crystal, symmetry, case, functional, remark, E_vac − E_VBM [eV], experimental value
CaMgF4(010) slab, "Cmmm, no. 65", 7.1 Å slab, PBEsol, -, 8.55, -
In2SeS, P3m1, "sheet, 2 layers", revPBE+D3(BJ), -, 5.66, -
corundum-type In2O3, R-3c, "(0001) surface, 14.6 Å film", revPBE+D3(BJ), -, 6.28, In2O3 (Ia-3): ionisation energy 8.15 eV
beta-Si3N4, P63/m, "(0001) surface, 4.4 Å film", PW91, -, 5.89, -
As4Se3S3, -, sheet, revTPSS, doubtful, 5.42, -
Pb4SnSe5(010) slab, "R-3m, no. 166", 4.3 Å slab, LDA, -, 4.86, -
wurtzite aluminum nitride(10-10) slab, "P63mc, no. 186", 16.3 Å slab, PBEsol, -, 5.71, "AlN (P63mc): ionisation energy 9.5 eV (air-exposed epitaxial film, unchanged after sputter and anneal, synchrotron ARUPS)"
Si2CGe, Pmn21, "(110) surface, 12.7 Å film", PBE, -, 4.64, -
BiSbSeTe2, -, 2D slab, HSE06@PBE, -, 5.42, -
ordered Mg0.5Zn0.5O(010) slab, "C2/m, no. 12", 7.5 Å slab, RPBE+D3, -, 4.56, -
SrGe2, P-3m1, "(11-20) surface, 4.1 Å film", RPBE+D3, -, 3.47, -
antimony tribromide (SbBr3), "C2/m, no. 12", "2D slab, 4L", optB88-vdW, -, 6.67, -